Computed values

We ran r²SCAN on an O atom (bonded to 1 In and 2 Ga at 1.81 to 2.13 Å) in a-InGaZnO₄ obtained at a quenching rate of 270 K ps⁻¹ (undefected host, quenched structure no. 1) (remark: such values missed their lab check; a learned potential made the glass) and found that its ¹⁷O NMR quadrupolar coupling parameter C_Q is 5.68 MHz and its EFG asymmetry parameter η is 0.47.